Formula & Space group & System & Method & Remark & Highest optical phonon frequency at Γ [cm⁻¹] \\
\hline
Co$_{6}$NbTi$_{5}$ & Immm, #71 & - & PBEsol & without LO-TO splitting & 323 \\
C$_{7}$H$_{7}$NO$_{2}$Se$_{4}$ & P2$_{1}$/c, #14 & - & rVV10 & without LO-TO splitting & 3232 \\
ordered LaSe$_{0.8}$S$_{0.2}$ & I4/mmm, #139 & - & PET-OMAD-S (machine-learned potential) & without LO-TO splitting & 245 \\
BiPdBaO$_{6}$ & P312, #149 & - & SevenNet-0 (machine-learned potential) & without LO-TO splitting & 568 \\
CoRuW & P6$_{3}$/mmc, #194 & - & PET-OMat-S (machine-learned potential) & without LO-TO splitting & 265 \\
C$_{14}$H$_{10}$Al$_{2}$Cl$_{4}$O$_{4}$ & P-1, #2 & - & r²SCAN+D3(BJ) & without LO-TO splitting & 3212 \\
AgCsBr$_{2}$Cl & I4/mmm, #139 & - & PBEsol & without LO-TO splitting & 277 \\
Ga$_{2}$Ag$_{5}$ & P-1, #2 & - & PET-OMat-S (machine-learned potential) & without LO-TO splitting & 146 \\
C$_{2}$H$_{6}$Br$_{5}$SeTa & Cmc2$_{1}$, #36 & at p = 2 GPa & r²SCAN+D3(BJ) & without LO-TO splitting & 3196 \\
Al$_{3}$Co$_{8}$Fe$_{4}$Si & Pm-3m, #221 & - & PET-OMat-S (machine-learned potential) & without LO-TO splitting & 365 \\
Pb$_{4}$Po$_{3}$Te & Pm-3m, #221 & - & PBEsol & without LO-TO splitting & 72 \\
Ir7In & Fm-3m & - & PBEsol & without LO-TO splitting & 234 \\
ordered Ta$_{0.625}$Nb$_{0.375}$ & Im-3m, #229 & - & r2SCAN & without LO-TO splitting & 196 \\
TiRuLa$_{2}$O$_{6}$ & P4/mmm, #123 & - & MACE-MPA-0 (machine-learned potential) & without LO-TO splitting & 663 \\
HgZrMg & P4/nmm, #129 & - & PBEsol & without LO-TO splitting & 227 \\
ordered Ba$_{0.5}$Ca$_{1.5}$Rh$_{3}$Cu & R3m, #160 & - & MACE-MPA-0 (machine-learned potential) & without LO-TO splitting & 216 \\
Ag$_{2}$Ni$_{7}$ & P-62m, #189 & - & PBEsol & without LO-TO splitting & 292 \\
Ni$_{2}$CoGe & P4/mmm, #123 & - & SevenNet-l3i5 (machine-learned potential) & without LO-TO splitting & 280 \\
Ga$_{5}$Cu$_{2}$Ba & Immm, #71 & - & SevenNet-0 (machine-learned potential) & without LO-TO splitting & 238 \\
plutonium trichloride & - & 2D sheet & PET-OMat-S (machine-learned potential) & without LO-TO splitting & 231 \\
CaSiSe$_{3}$ & Pm-3m, #221 & - & MACE-MPA-0 (machine-learned potential) & without LO-TO splitting & 147 \\
Fe3GaSn2 & P6/mmm & - & PBEsol & not the ground state; without LO-TO splitting & 279 \\
PtAuAg2 & R-3m & - & EAM (force field) & without LO-TO splitting & 167 \\
yttrium heptatantalate & P-6c2, #188 & (0001)-plane biaxial strain: +1.5% & r2SCAN & without LO-TO splitting & 988 \\